Calculations on Pb3MgSnS5 (lead magnesium tin sulfide) [R3m] with DFT-r2SCAN yield a lowest q = 0 optical phonon frequency ν_opt (minus sign if imaginary) of 30.96 1/cm. With DFT-PBEsol, we obtain for LuRh2PtB [P4/mmm] a bulk modulus B of 212 GPa. Calculations on Na3HgF6 (sodium mercury fluoride) [R3] (at 12 gigapascals) with DFT-r2SCAN (remark: without LO-TO splitting) yield a maximum zone-center phonon frequency (no LO-TO splitting) of 475 1/cm. With r2SCAN+D4, we obtain for AgZnGaS3 [Cm] a theoretical minimum direct band gap of 1.250 eV.